Calculated properties

| crystal | space group | case | functional | remark | result |
|---|---|---|---|---|---|
| hydroxylated m-HfO2(-111) with 2.3 μ1-OH and 2.3 bridging OH per nm² | - | ordered monolayer of the silanetriol C12H28O3Si (O-H* + R-Si(OH)3 → O-Si(OH)2R* + H2O, R = dodecyl), 2.29 molecules per nm², 1 per cell | r²SCAN+rVV10 on rev-vdW-DF2 geometries | this kind of calculation missed its lab check; such changes were mostly too negative; the silanes aren't cross-linked; protons moved, so the layer isn't quite the equation's product; includes a rearrangement of the surface | work function shift ΔΦ on coating (vacuum-level step, excluding band bending) -1.32 eV |
| gas-phase addition of NH3 to CrO2Cl2 to form CrO(NH2)(OH)Cl2 | - | - | ωB97X-D3(BJ) | spin-contaminated; hybrids probably favor this open-shell state too much | new Cr–N bond length in the product 1.98 Å; Cr–N Mayer bond order in the product (new bond) 0.61 |
| beta-Ga2O3 | C2/m | (Mg_Ga–Cl_O) defect complex, charge +1, spin 1/2, on the O site with 3 Ga at a mean 1.91 Å and the Ga site with 6 O at a mean 2.00 Å, about C1 symmetry, nucleus: Ga with 4 O at 1.81 to 1.92 Å, 1.92 Å from the atom with the most spin | r²SCAN on HSE06 geometries | the isotropic part lacks core polarization; in a test radical the isotropic part was over 25% off the all-electron value | ⁶⁹Ga isotropic hyperfine coupling -79.0 MHz; axial hyperfine coupling constant b of ⁶⁹Ga (with A∥ = a + 2b) 1.99 MHz |
| adsorbate-free Cu (111) facet | - | C atom (bonded to 3 H and Al; one of 2 alike) of intact adsorbed AlMe2(OiPr), coverage 0.67 per nm² | r²SCAN ΔSCF on r²SCAN+rVV10 geometries | its lab check passed, but had no case like this | C 1s binding energy (referenced to the Fermi level, calibrated to one measured line) 282.82 eV |
| one Ne atom on free-standing graphene with an N-substituted divacancy (4 rim atoms replaced) | - | - | RPBE-D3(0) on r²SCAN+rVV10 geometries | r2SCAN+rVV10 missed its lab check on the few such cases measured; partly strain, at r2SCAN+rVV10's lattice constant | energy of the penetration transition state with respect to the free gas 3.26 eV; penetration barrier relative to the physisorption minimum 3.31 eV |
| vacuum-separated ZrO2 (001) slab containing 6 cation planes and constructed from the antipolar orthorhombic structure (space group Pbca) | - | indexed on a 10.1 × 5.3 × 5.1 Å cell, bare, doped with 2 Gd for Zr and 1 O vacancy per 53 Å² cell, dopants in the second cation layer | one-shot HSE06 on r²SCAN+rVV10 orbitals and geometries | not checked against measurements; the k-mesh can miss a band edge; 4f levels left out | ionization energy of the surface near the dopants 8.56 eV; ionisation energy of the far face 7.46 eV; dopant-side electron affinity 3.78 eV; depth of the conduction band minimum below the vacuum level of the far face 2.68 eV; computed E_gap (counting any surface states) 4.78 eV |
| reaction Co(iPr-dad)2* → Co(iPr-dad)* + iPr-dad* on Co/Si-terminated CoSi(100) precovered with 15.4 Si per nm² | - | 1.56 nm² cell, iPr-dad: 1,4-diisopropyl-1,4-diazabutadiene | r²SCAN+rVV10//rev-vdW-DF2 | this method puts whole depositions too far uphill; the surface itself rearranges; an adsorbed state may be short-lived; the layer rearranges into a higher form than its reference, and a lower one may exist; the layer is metastable; the slab's lower magnetic state isn't used | Δ_rE for separately adsorbed species -3.27 eV |
| cubic AlSb | F-43m | Sb on Al's site at the Sb core of the 90° Shockley partial, Burgers vector 1/6⟨112⟩, line along ⟨110⟩, glide plane (111), core structure: glide set, with the double-period reconstruction, one defect per 17.5 Å of line | HSE06 on r²SCAN geometries | not checked against measurements; includes the potential of a charged line, which depends on the cell | charge transition level ε(0/-1) at the dislocation core, relative to the bulk VBM 0.61 eV; charge transition level ε(-1/-2) at the dislocation core, relative to the bulk VBM 0.74 eV |
| HF2⁻-mediated Si–Ge bond scission in the SiGe model cluster Si(GeH3)(OH)2-GeH3 in water | - | 6 further explicit waters, etchant at 1 mol/L, associative path | B3LYP-D4/C-PCM | this method missed its lab check; ωB97M-V's barriers for Ge and SiGe are far above those from measured etch rates | Gibbs energy change at 25 °C on going from the structure at the foot of the ωB97M-V barrier to the one at its top 48.2 kJ/mol |
| triclinic ordered GeSe0.75S0.25 | P-1 | Sn_Se center, an ordered alloy, on the 2i site with 3 Ge neighbours at a mean 2.57 Å | HSE06 | a further charge may be stable | highest stable charge state 4 e |
| cubic ordered In0.25Al0.75As | P-43m | Cu_In center, an ordered alloy | r²SCAN with HSE06 band edges + a polaron self-interaction correction | this method missed its lab check on levels | no-phonon line energy for electron trapping by the defect in charge state -1 0.93 eV; Franck-Condon shift d_FC for capture of an electron by a center of charge -1 0.17 eV; ⟨ħω⟩ (e⁻ capture, initial q = -1) 29 meV; lower bound on the HR factor for electron capture at charge -1 5.8; classical electron capture barrier ΔE_b (initial charge -1) 0.88 eV; emission FWHM at 300 K for electron capture in charge state -1 0.23 eV |
| OH-terminated α-cristobalite SiO2(101) with 4.9 single Si-OH groups per nm² | - | band of the Si-H stretch of SiH bonded to two N and O (one mode per cell) at the reacting site after the step O-SiMe3* + SiH(NMe2)3 → O-SiH(NMe2)2* + SiMe3(NMe2) (earlier: SiMe3(NMe2) binds at O-H and loses NMe2 as HNMe2), 1.6 nm² cell | PBEsol | the product may have lower forms | avg. bond length (stretching bonds) 1.490 Å |
| SiCl2SiCl3* on Si-terminated HfSi(210) (cell axes b < c < a) | - | - | rev-vdW-DF2 | this method missed its lab check; some starts fell apart, so it may be short-lived | E_form (ref. HCl(g), SiH4(g), H2(g)) -6.33 eV |
| hexagonal NbSi2 | P6222 | Cd_Si center, rich limits set by the pure elements or spontaneous vacancies, ignoring other compounds | RPBE on r²SCAN geometries | not checked against measurements | heat of solution of bulk cadmium at the Nb-rich limit 1.43 eV; heat of solution of bulk cadmium at the Si-rich limit 2.22 eV |
| amorphous In-Ga mixed oxide with a molar In-to-Ga ratio of 1:1 | - | O atom (bonded to 3 Ga; 3.20 Å from the defect) at interstitial H (charge +1; as a hydroxyl; nearest metals Ga at 2.4 Å, Ga at 2.7 Å, In at 2.8 Å, In at 2.8 Å and In at 2.8 Å) | HSE06 on r²SCAN geometries | such values missed their lab check; a learned potential made the glass | C_Q(¹⁷O) 5.40 MHz |
| cubic In2O3 | - | (Va_In–Zn_In) defect complex, on the In site with 6 O neighbours at a mean 2.18 Å and the In site with 6 O neighbours at a mean 2.19 Å, net spin 3 μB at charge +1 and 2 μB at charge 0 | r²SCAN | the same atoms are lower as another defect; the spin is unsure; the host also self-traps holes; such barriers missed their lab check, and real ones can be far lower | classical thermal barrier for hole capture from the 1D configuration-coordinate model, starting charge state 0 0.01 eV; Marcus activation energy for hole capture by the defect in charge state 0 0.01 eV |
| wurtzite GaN with Ca on 25% of the cation sites and Nb on 12.5% of the cation sites | - | stress-free, one quasi-random Ga30Ca12Nb6N48 cell | r²SCAN+rVV10 | - | density 4.996 g cm⁻³; effective polar phonon frequency perpendicular to c 456 cm⁻¹; effective polar optical phonon frequency parallel to the c axis 385 cm⁻¹ |
| RuOF4(ads) on CO-precovered Ru(0001) with a CO areal density of 7.9 × 10^14 cm⁻² | - | 1.02 nm² cell | rev-vdW-DF2 | - | net Bader charge of the adsorbate -1.69 e; ΔWF on adsorption 0.70 eV; highest unscaled harmonic adsorbate frequency ω_max 608 cm⁻¹ |
| Mo(110), with half a layer of O in threefold hollows (2×1) | - | band of the N-N stretch of NH2 bonded to Mo and N (mixed with the wag of NH2 bonded to Mo and N; one mode per cell) at the reacting site after the step N2H4 → NHNH2* + H* (N2H4 dissociates at a bond to H), 1.1 nm² cell | rev-vdW-DF2 | not checked against measurements; the product may have lower forms | IR intensity per cell with the field normal to the surface 9.1 km/mol |
| gaseous SiMeI | - | name: iodo(methyl)silicon | binary-encounter-Bethe (BEB) theory on G0W0 levels//ωB97X-D3(BJ) | not checked against measurements | electron-impact TICS at 10 eV 0.328 Å²; electron-impact TICS at 12 eV 1.69 Å²; electron-impact TICS at 15 eV 3.80 Å²; electron-impact TICS at 20 eV 7.03 Å²; electron-impact TICS at 30 eV 10.8 Å²; electron-impact TICS at 50 eV 12.8 Å² |
| clean (001) surface of monoclinic WO3 | - | ordered monolayer of the thiol C6HF5S (R-SH → RS* + H*, R = pentafluorophenyl, H* on a surface anion) | BEEF-vdW on rev-vdW-DF2 geometries | this kind of calculation missed its lab check; at one density or more, protons moved, so the layer isn't quite the equation's product | more stable of the coverages 1.84 and 3.69 by energy per molecule 3.69 molecules/nm² |
| the aqueous cleavage of the Cd-Se bond of Cd(OH)(H2O)2-SeH (a cluster model of CdSe) by H3PO4 | - | 3 further explicit waters, etchant at 1 mol/L, direct path with no adduct | ωB97M-V/SMD//B3LYP-D4 | this method missed its lab check; includes the metal's uptake of water; the metal may hold too few waters | ΔG_RC relative to isolated reactants (T = 25 °C) -57.5 kJ/mol; Gibbs energy of the transition state relative to the separated reactants (2 Cd-O bonds form and Cd-Se breaks, 25 °C) -14.8 kJ/mol; G(product complex) − G(separated reactants) at 25 °C -22.8 kJ/mol |
| GeS2 glass | - | reaction S-S + HCl → S-Cl + H-S of one molecule with one S-S bond, at one 2.06 Å bond picked for a low transition state, with the attacked S bonded to 1 S and 1 Ge, and the leaving S to 2 S at an angle of 107° to the bond | PBE0-D3(BJ) on r²SCAN+rVV10 geometries | a learned potential made the glass | computed Γ-point band gap of the cell before the molecule is introduced 3.29 eV; computed zone-center band gap of the supercell with the intact molecule next to the reaction site 3.27 eV; computed supercell band gap at Γ in the product state 3.30 eV |
| one niobium atom incorporated on the cobalt sublattice of CoAl at 0.2 Å below the Al/Co-terminated (110) face | - | - | BEEF-vdW on rescaled rev-vdW-DF2 geometries | the same calculation in rev-vdW-DF2 missed its lab check on pure metals | incorporation energy of Nb in place of Co with respect to crystalline Nb and ferromagnetic crystalline Co 1.34 eV; segregation energy relative to the equivalent site 4.1 Å below the surface (negative if this site is favored) -1.35 eV |